DFT results

r²SCAN run on HfZrS4, sheet, +1.5% biaxial strain in its plane finished: average distance from each atom to its closest neighbor = 2.560 angstrom, thickness between the outermost atoms = 2.838 angstrom, shortest center-to-vertex distance in the Hf coordination polyhedron = 2.550 angstrom, largest Hf–ligand distance in the first coordination shell = 2.559 angstrom
PBEsol run on sodium antimonide Na3Sb [P6_3/mmc, no. 194], lattice parameters set to Na3As values finished: average distance from each atom to its closest neighbor = 2.945 angstrom, avg. NN distance at the Sb site (11 neighbors) = 3.123 angstrom
r²SCAN run on BaMnSb2 [I4/mmm], +1.5% uniaxial strain along [110], other dimensions held finished: average distance from each atom to its closest neighbor = 3.077 angstrom, shortest center-to-vertex distance in the Mn coordination polyhedron = 2.778 angstrom, largest Mn–ligand distance in the first coordination shell = 2.778 angstrom
PBEsol run on Ga3AsSb2 [P3m1] finished: average distance from each atom to its closest neighbor = 2.547 angstrom, lattice parameter a = 4.223 angstrom, lattice constant c = 10.34 angstrom, avg. NN distance at the Ga site (4 neighbors) = 2.587 angstrom
PBE run on tantalum niobium oxide TaNbO5 [P2_1/m, no. 11], sheared by +2.25% between the [010] and [100] axes finished: average distance from each atom to its closest neighbor = 1.882 angstrom, shortest center-to-vertex distance in the Ta coordination polyhedron = 1.844 angstrom, largest Ta–ligand distance in the first coordination shell = 2.219 angstrom
rVV10 run on ordered AlTe0.25Se0.25S0.5 [P3m1, no. 156], lattice parameters set to Ga4TeSeS2 values finished: average distance from each atom to its closest neighbor = 2.477 angstrom, avg. NN distance at the Al site (4 neighbors) = 2.507 angstrom
LDA run on barium lead zirconium oxide BaPbZr2O6 [Pmm2, no. 25] (remark: doubtful) finished: average distance from each atom to its closest neighbor = 2.170 angstrom
r²SCAN run on titanium carbide TiC [Fm-3m, no. 225], lattice parameters set to VC values finished: average distance from each atom to its closest neighbor = 2.074 angstrom, avg. NN distance at the Ti site (6 neighbors) = 2.074 angstrom
r²SCAN run on Rh2Sn [Pnma], +2% uniaxial strain along [010], other dimensions held finished: average distance from each atom to its closest neighbor = 2.675 angstrom, shortest center-to-vertex distance in the Sn coordination polyhedron = 2.659 angstrom, largest Sn–ligand distance in the first coordination shell = 2.969 angstrom
PBE run on Al4As3PO16 [I-4, no. 82], +3% uniaxial deformation along [001], cell otherwise fixed finished: average distance from each atom to its closest neighbor = 1.680 angstrom, shortest center-to-vertex distance in the Al coordination polyhedron = 1.758 angstrom, largest Al–ligand distance in the first coordination shell = 1.768 angstrom
PBEsol run on InSbSeTe2, 2D slab finished: average distance from each atom to its closest neighbor = 2.877 angstrom, thickness between the outermost atoms = 6.972 angstrom, lattice parameter a = 4.128 angstrom, avg. NN distance at the In site (6 neighbors) = 2.896 angstrom
PBE+D3(BJ) run on indium sulfide InS [P6_3/mmc, no. 194], lattice parameters set to InSe values finished: average distance from each atom to its closest neighbor = 2.578 angstrom, avg. NN distance at the S site (3 neighbors) = 2.578 angstrom
PBEsol run on Pd-Zn compound PdZn [Pm-3m, no. 221], lattice parameters set to AuZn values finished: average distance from each atom to its closest neighbor = 2.705 angstrom, avg. NN distance at the Pd site (8 neighbors) = 2.705 angstrom
PBEsol run on zinc-blende InN, +3% uniaxial deformation along [110], cell otherwise fixed finished: average distance from each atom to its closest neighbor = 2.176 angstrom, shortest center-to-vertex distance in the In coordination polyhedron = 2.176 angstrom, largest In–ligand distance in the first coordination shell = 2.189 angstrom
PBEsol run on MgTiGeO5 [Amm2], +4.5% biaxial strain in the (100) plane, other dimensions held finished: average distance from each atom to its closest neighbor = 1.950 angstrom, shortest center-to-vertex distance in the Mg coordination polyhedron = 2.032 angstrom, largest Mg–ligand distance in the first coordination shell = 2.279 angstrom
PBE run on Pt-In compound Pt2In3 [P-3m1, no. 164] finished: average distance from each atom to its closest neighbor = 2.763 angstrom, lattice parameter a = 4.616 angstrom, lattice constant c = 5.633 angstrom, mean first-shell distance at the In site = 3.007 angstrom; vs measured: a = 4.53, c = 5.51 Å (D5_13)